Q: What does RPBE give for oxygen diffusion along the (10-12)[1-210] symmetric tilt grain boundary in hexagonal close-packed ruthenium (remark: the same calculation in r2SCAN missed its lab check)?
A: The E_segr vs the solute in its ground-state site in bulk Ru (<0 = bound) is -1.19 eV.